Compound & Theory & Remark & Segregation energy from the Ru lattice interior, most stable bulk site as reference (negative = stable segregation) [eV] \\
\hline
Co diffusion along the (10-13)[1-210] symmetric tilt grain boundary in hcp Ru & RPBE & the same calculation in r2SCAN missed its lab check & -0.26 \\